Within r2SCAN, W_i in zinc-blende BAs (neutral) (remark: rough, as a distortion around the defect is nearly unstable) is found to have a bond-stretching force constant k between W and its nearest B neighbor of 7.5 eV/Å², a k_stretch(W–B) for the 2nd–4th closest B atoms to W of 7.5 eV/Å² and a longitudinal force constant Φ_L(W–As) for the 6 As atoms nearest to W of 9.1 eV/Å².